DFT results

## trigonal ordered Zr0.75Ti0.25As in P3m1, #156, at a pressure of 7.5 GPa
r²SCAN results
calculated band gap: 0.0 eV

## orthorhombic IrCo2RuSi4 in Pmmm, #47, at a pressure of 5 GPa
MVS results
calculated band gap: 0.0 eV

## monoclinic Ca2Cu3PdGe2P2 in C2, #5, (001) in-plane biaxial strain of +1.6%
r²SCAN results
calculated band gap: 0.0 eV

## Ag7Cu in Cmmm
HSE06 results
calculated band gap: 0.0 eV

## HfHgGa2 in P4/mmm
PBEsol results
calculated band gap: 0.0 eV

## trigonal ordered NbReS2.5Te1.5 in P3m1, #156, (0001) in-plane biaxial strain of +2%
rev-vdW-DF2 results
calculated band gap: 0.0 eV

## Mg4Zn3CdSe8 in C2, +4.5% uniaxial strain along [001]
r2SCAN0 results
calculated band gap: 3.7 eV

## tetragonal HoPo in I4/mmm, #139, (001) biaxial strain, ε∥ = +3%, ε⊥ = 0
LDA results
calculated band gap: 0.0 eV

## tetragonal GeS2 in P42/nmc, #137
B3PW91 results
calculated band gap: 2.4 eV
lab value: GeS2 (phase not stated): band gap = 3.4 eV

## orthorhombic Rb2CsNbO4 in Fmm2, #42
revPBE0 results
calculated band gap: 5.9 eV

## hexagonal PdZn2Al in P63/mmc, #194
optB86b-vdW results
calculated band gap: 0.0 eV

## tetragonal Ir5CuAl4 in P4/mmm, #123, (001) in-plane biaxial strain of -1.5%
rMS-RPBEl results
calculated band gap: 0.0 eV

## SnPt2S3Se3 in P3m1
LDA results
calculated band gap: 0.5 eV

## Ca2MgO3 in P-3m1
evGW0@r2SCAN results
calculated band gap: 6.9 eV

## monoclinic ordered InTa0.5Nb0.5O4 in P2, #3
HSE06 results
calculated band gap: 5.0 eV

## orthorhombic YLu3Cu4C4 in Amm2, #38
GAM results
calculated band gap: 0.0 eV